4H-silicon carbide, complex of a P atom occupying a C lattice site and a Mg atom occupying a Si lattice site, 4H polytype, charge 0, spin 1/2, on the quasi-cubic site of C and the quasi-cubic site of Si, about Cs symmetry, nucleus: P with 3 Si at 2.13 to 2.15 Å and 1 Mg at 2.34 Å, part of the defect, 3.22 Å from the atom with the most spin | PBEsol on HSE06 geometries | net spin within the atom's Voronoi cell 0.024 electrons
monoclinic hafnium oxide (space group P21/c), Bi atom occupying a Hf lattice site, charge 0, spin 1/2, about C1 symmetry, nucleus: Hf with 7 O at 2.03 to 2.24 Å, 3.93 Å from the atom with the most spin | PBEsol on HSE06 geometries (remark: this charge is never the stable one) | net spin within the atom's Voronoi cell 0.007 electrons